rev-vdW-DF2 run on the reaction Ir(acac)(CO)2* + O* → Ir(CO)2* + CH3C(O)2CHC(CH3)O* on Ir(100), acac: acetylacetonate (remark: this method missed its lab check; only an estimate, as no saddle converged) finished: activation energy relative to the separately adsorbed reactants = 0.94 eV
r²SCAN+rVV10//rev-vdW-DF2 run on Rh(100) surface step EtC₅H₄(a) + O(a) → cyclo[C(CHCH3)CHCHCHCH](a) + OH(a) (remark: the same calculation in rev-vdW-DF2 missed its lab check; a lower path, on which other bonds change too, may exist) finished: activation energy relative to the separately adsorbed reactants = 0.93 eV
RPBE//rev-vdW-DF2 run on the reaction Ru(dmbd)(CO)3* + O* → Ru(CH3C(CH2)C(CH2)CH2)(CO)3* + OH* on Ru(10-15) precovered with 5.9 O per nm², 1.69 nm² cell, dmbd: 2,3-dimethylbutadiene (remark: the search may have missed a lower arrangement of the layer) finished: activation energy relative to the separately adsorbed reactants = 1.66 eV